Within r²SCAN, substitutional Bi on the Si site (Bi_Si) in pentatitanium trisilicide (P6_3/mcm) is found to have a magnetic moment of Bi of 0 μB, a relaxation volume of 12.7 Å³, a shortest Bi-Ti distance of 2.68 Å and a shortest Bi-Si distance of 3.08 Å.